Computed values

* MnSb₂S₄ [C2/m]: r2SCAN+rVV10 quadrupole coupling size (Sb) 272 MHz, highest NQR line (Sb) 81.3 MHz
* ScIn₂I₅ [Cm]: r2SCAN+rVV10 quadrupole coupling size (In) 79.8 MHz, highest NQR line (In) 12.4 MHz